orthorhombic La3Cu(1 0 0) slab (Pnma), 10.5 Å film by DFT-PBEsol => density of states within about 0.2 eV of the Fermi level 1.345 states/eV per atom
Ni2AgZnF8 (Cmmm) by HISS (remark: not the ground state) => largest spin moment on one atom 1.805 μB
MgPt2Ga (I4/mmm) by r²SCAN+D3(BJ) => density of states within about 0.4 eV of the Fermi level 0.233 states/eV per atom
rhombohedral BZO (BaZrO3) (R-3c), (11-20)-oriented surface, 11.8 Å film by HISS => ionization potential 7.43 eV
SrPdZnGe2 (I-4m2), In substituting for Pd, 1 in 5 by BEEF-vdW => density of states within about 0.4 eV of the Fermi level 0.299 states/eV per atom
hexagonal plutonium(III) oxide by DFT-PBEsol (remark: doubtful) => density of states within about 0.4 eV of the Fermi level 1.742 states/eV per atom, spin polarisation near the Fermi level 99.97 %
tetragonal LaYCu2O2Te2 (P4mm), neutral vacant La site, 32-atom cell by DFT-HSE06 => calculated widest gap near the Fermi level 1.865 eV, calculated gap between filled and empty levels 0.000 eV
trigonal ordered Cd0.25Zn0.75S0.5Te0.5 (P3m1) by DFT-r2SCAN => volume 25.5 Å³/atom